Computed values

compound	symmetry	functional	remark	result
Mg (10-10) [P63/mmc] grown on AlGaN2 (110) [Pmc21] [wurtzite (10-10)], coincidence cell 2	-	r2SCAN+rVV10	this method failed a lab check: work of separation	work of separation 2.22 J/m²
ZrTa3Re4	P4/mmm	r2SCAN meta-GGA	-	volume 17 Å³ per atom